Calculations on Al4CuNiCo2 in No. 99 with GGA-PBEsol yield a cell length a of 2.851 Å and a unit-cell parameter c of 11.57 Å. With HSE, we obtain for Si substituting for Zn in ZnTe in P6422 (3.7% Si) a cell length a of 4.307 Å, a unit-cell parameter c of 9.777 Å, an average bond length at the dopant site (4 nearest neighbors) of 2.816 Å and a volume change per atom of 0.251 %. Calculations on Sc2GeBr2 in C2/m with rev-vdW-DF2 yield a V/N of 24.4 A^3/atom. Calculations on Ir8Ru3 in No. 12 with r²SCAN yield a D(E) averaged from about 0.4 eV below to about 0.4 eV above EF of 0.876 states/eV per atom. Calculations on the (110) surface of Hf2Nb2CN3 in P2/m (8.0 Å film) with r²SCAN yield a mean distance to the closest neighbouring atom of 2.159 Å, a film thickness t from the outermost nuclear positions of 6.811 Å and a smallest interatomic separation of 2.101 Å. Calculations on the (10-10) face of Mo2C in No. 162 (film thickness 9.0 Å) with HSE yield a calculated band gap of 0.00 eV. As measured, bulk Mo2C (phase not stated) has a band gap of 0 eV (a metal, no gap). Calculations on a neutral Si-on-Cu antisite in HgCu2SiSe4 in No. 121 (relative to the pure elements, supercell of 32 atoms) with r²SCAN+rVV10 (remark: doubtful: it includes the strain energy of another functional's geometry) yield a ΔEf of 2.46 eV. With HSE06+D3(BJ), we obtain for substitutional Sb on the S site (site 4 of 4) in TaS4 in No. 15 (x_Sb = 3.12%) a calculated largest Eg near the Fermi energy of 0.489 eV and a calculated E_LUMO − E_HOMO of 0.000 eV. Calculations on substitutional Cr on the Mn site in Mn2SCl2 in No. 12 (on 1 of 12 sublattice sites) with PBEsol+SOC yield a net spin magnetisation per cell of 1 μB, a max. atomic spin moment ms of 4.288 μB and a maximum on-site orbital magnetic moment (absolute value) of 0.022 μB. Calculations on NbZr3Si4C8 in No. 6 with r²SCAN yield a cell length a of 5.672 Å, a lattice parameter b of 3.247 Å and a unit-cell parameter c of 11.01 Å. Calculations on the (010) face of Ge3Te4 in No. 12 (film thickness 9.9 Å) with GAM yield a D(E) averaged from about 0.2 eV below to about 0.2 eV above EF of 0.277 states/eV per atom. With MACE-MPA-0 (machine-learned potential), we obtain for MnFeAl in P4/nmm a V/N of 12.0 A^3/atom. Calculations on a neutral In vacancy (site 1 of 3) in Ga5In3As8 in No. 6 (relative to the pure elements, supercell of 32 atoms) with PET-OMAD-S+D3(BJ) (machine-learned potential) yield a ΔEf of 2.78 eV. Calculations on substitutional Ge on the In site (6-fold site) in BiIn2Se4 in No. 74 (on 1 of 8 sublattice sites) with r²SCAN yield a substitutional energy of 0.83 eV. With r²SCAN, we obtain for substitutional In on the Hg site in HgMgTe2 in No. 31 (on 1 of 8 sublattice sites) a substitutional energy of 0.20 eV. Calculations on a sheet of CoO2 in R-3m (1 layer) with r²SCAN+D3(BJ) yield a work function of 8.01 eV. With r²SCAN, we obtain for Sn2NiPd in No. 164 an E_f of -0.35 eV atom⁻¹. With GGA-PBEsol, we obtain for the (11-20) face of CdPb2STe2 in No. 164 (film thickness 6.5 Å) a VBM depth below vacuum of 4.56 eV. Calculations on a neutral Si vacancy (next to 2 Hf, 6 Ni and 1 Ti) in Ni4TiHf2Si4 in No. 71 (33-site supercell) with r²SCAN yield a mean outward relaxation of the nearest neighbours around the defect of -0.047 Å and a maximum atomic displacement in the host lattice of 0.116 Å. Calculations on the (001) face of ZnBaCl4 in No. 60 (film thickness 6.8 Å) with GGA-PBEsol yield a VBM depth below vacuum of 7.78 eV. With r²SCAN, we obtain for a neutral H interstitial in Ga3In4Sr in No. 123 (32-site supercell) a maximum atomic displacement in the host lattice of 0.457 Å. Calculations on substitutional Co on the Ni site in NiMg5 in No. 189 (on 1 of 6 sublattice sites) with LDA yield a D(E) averaged from about 0.4 eV below to about 0.4 eV above EF of 0.506 states/eV per atom, a spin polarization P close to the Fermi level of -8.83 % and a max. atomic spin moment ms of 0.577 μB. With PET-MAD-S 1.6 (machine-learned potential), we obtain for the (010) face of Nb2TaSc3C6 in No. 12 (film thickness 14.3 Å) a specific surface energy of 3.13 J/m2. With GGA-PBEsol, we obtain for the (10-11) face of Ag2Pt in No. 164 (film thickness 4.6 Å) a D(E) averaged from about 0.2 eV below to about 0.2 eV above EF of 0.480 states/eV per atom.